crystal & symmetry & case & theory & remark & result \\
\hline
Sc$_{4}$In$_{3}$AlN$_{8}$ & Pm & point defect N$_{\mathrm{i}}$[0], 32-atom cell, chemical potentials of the pure elements & hybrid DFT (HSE06) & doubtful: it includes the strain energy of another functional's geometry & formation energy 3.62 eV \\
(1 0 0) PdAuSn$_{6}$Sb$_{2}$ surface & C2 & 17.4-Å-thick slab & hybrid DFT (HSE06) & doubtful: it includes the strain energy of another functional's geometry & surface energy 0.36 J/m2 \\
ZrTi3Mn2 & P4/mmm & Co substituting for Mn, 12.5% Co & optB88-vdW & - & density of states within about 0.4 eV of the Fermi level 1.092 states/eV per atom \\
(1 0 0) Mg$_{4}$CuZn surface & I422 & 13.1-Å-thick slab & DFT (PBEsol) & - & work function 3.49 eV \\
(0 0 1) Ag$_{2}$Cu$_{7}$ surface & Immm & 12.5-Å-thick slab & r²SCAN+D4 & - & surface energy 1.29 J/m2 \\
Cs$_{2}$PdH$_{4}$ & P4$_{2}$/mnm & - & SevenNet-l3i5 (machine-learned potential) & - & shear modulus (Hill average) 3.27 GPa; Young's modulus (Hill average) 8.74 GPa; elastic constant C11 15.12 GPa; elastic constant C12 8.53 GPa; elastic constant C13 5.39 GPa; elastic constant C33 13.33 GPa \\
La2Pt5Zn5 & Pmmm & Ag substituting for Pt (next to 6 Zn), 1 in 10 & DFT (PBEsol) & - & density of states within about 0.4 eV of the Fermi level 0.485 states/eV per atom \\
Ta$_{8}$NiB$_{6}$ & Amm2 & closely spaced impurity pair & DFT (PBEsol) & - & density of states within about 0.4 eV of the Fermi level 0.353 states/eV per atom; interaction energy of the pair (negative for attraction) -0.631 eV \\
Nb$_{3}$CrAl$_{2}$C$_{2}$ & P3m1 & point defect Sn$_{\mathrm{Al}}$ (15-fold site), 1-in-8 replacement & rev-vdW-DF2 & - & density of states within about 0.4 eV of the Fermi level 0.554 states/eV per atom \\
Ga$_{3}$As$_{2}$Sb & Cmc2$_{1}$ & - & hybrid DFT (HSE06) & - & volume 24.8 Å³/atom \\
(11$\bar{2}$0) Al$_{4}$PAs$_{3}$ surface & P3m1 & 9.9-Å-thick slab & PET-OMat-S (machine-learned potential) & - & surface energy 0.66 J/m2 \\
CaP & P$\bar{6}$2m & - & hybrid DFT (HSE06) & - & calculated widest gap near the Fermi level 1.023 eV; calculated gap between filled and empty levels 1.023 eV \\
BaIn$_{2}$S$_{2}$Se$_{2}$ & Cccm & point defect P$_{\mathrm{S}}$, 1-in-8 replacement & r²SCAN+D3(BJ)-ATM & - & substitution energy 2.65 eV \\
ScIn3S6 & P21/m & - & DFT (r2SCAN) & - & lattice constant a 10.66 Å; lattice constant b 3.800 Å; lattice constant c 11.12 Å \\
RbAlSbH & R3m & (11-20) surface, 4.4 Å film & sX-LDA & - & electron affinity 2.06 eV \\
SrSnSe$_{3}$ & C2 & - & DFT (r2SCAN) & - & calculated band gap 0.00 eV \\